First-principles data

substrate-free HfO₂ film 6 cation layers thick, cut parallel to the (001) plane of the tetragonal P42/nmc crystal, indexing cell 3.6 × 3.6 × 5.2 Å, biaxial strain: +3%, adsorbates: none, symmetry: constrained; r2SCAN+rVV10 (remark: not checked against measurements); xx component of the bulk stress tensor at equal strain (x along the 5.19 Å in-plane cell vector, positive for tension): 17.40 GPa; tension-positive in-plane stress of the strain-matched bulk at right angles to the 5.19 Å cell edge: 17.40 GPa; abs(σxy) of the bulk at equal strain (x ∥ 5.19 Å cell edge, xy = film plane): 0.02 GPa